First-principles data

tetragonal BiSnHg2Ra4 in P4/mmm | GGA-PBEsol | formation energy per atom -0.61 eV per atom
orthorhombic AlHgSbTe in Pmm2 | r²SCAN | formation energy per atom -0.22 eV per atom
orthorhombic GaNi2As in Pmmn | GGA-PBEsol | formation energy per atom -0.34 eV per atom
trigonal Mg3B4H2 in P-3m1 | vdW-DF3-opt2 | formation energy per atom -0.11 eV per atom
hexagonal MgK6Cl8 in P63/mmc | r²SCAN | formation energy per atom -2.21 eV per atom
orthorhombic Co2YGe in Pnma | r²SCAN | formation energy per atom -0.30 eV per atom
orthorhombic Au10CaK in Pmmm | r²SCAN | formation energy per atom -0.34 eV per atom
cubic π-SnS, nonmagnetic calculation | r2SCANh | formation energy per atom -0.46 eV per atom; vs experiment: SnS (Pnma): formation enthalpy -100 kJ/mol (298 K)
rhombohedral Ca2AsI in R-3m | r2SCAN+rVV10 | formation energy per atom -1.65 eV per atom
triclinic Ta2Ti2ZnCu2O12 in P1 | r2SCAN+U | formation energy per atom -2.51 eV per atom
monoclinic TiMgCu2O4 in P2/m | r2SCAN+U | formation energy per atom -2.23 eV per atom
GeTeS2 in Pbcm | r2SCAN+rVV10 | formation energy per atom -0.21 eV per atom
orthorhombic VTa2AlTl2O10 in Pna21 | r²SCAN | formation energy per atom -2.60 eV per atom
Sr6Ge3N4 in Ccce | GGA-PBEsol | formation energy per atom -0.62 eV per atom
tetragonal Ir4Ti3HfGeSb3 in P-4m2 | r²SCAN | formation energy per atom -0.89 eV per atom
tetragonal WNb2TiSr4O12 in I4/mmm | r²SCAN | formation energy per atom -3.07 eV per atom
Na13Sc2As3 in P-3m1 | r²SCAN | formation energy per atom -0.35 eV per atom
BaCu2Bi2 in I4/mmm | r2SCAN+rVV10 | formation energy per atom -0.34 eV per atom
monoclinic Co2MnScSi2 in P21/m | r²SCAN | formation energy per atom -0.60 eV per atom
Li2AgTaTe4 in P-42m | r²SCAN | formation energy per atom -0.63 eV per atom
α-quartz GeO2 in P3121 | r2SCAN+rVV10 | formation energy per atom -1.80 eV per atom; vs experiment: formation enthalpy -132.58 kcal/mol (hexagonal, 298 K, fluorine bomb calorimetry)
hexagonal IrW2N in P-6m2 | r²SCAN | formation energy per atom -0.35 eV per atom
orthorhombic NbFeO4 in Pbcn | r2SCAN+U | formation energy per atom -2.46 eV per atom
orthorhombic AlMnBO4 in Pnma | r2SCAN+U | formation energy per atom -2.78 eV per atom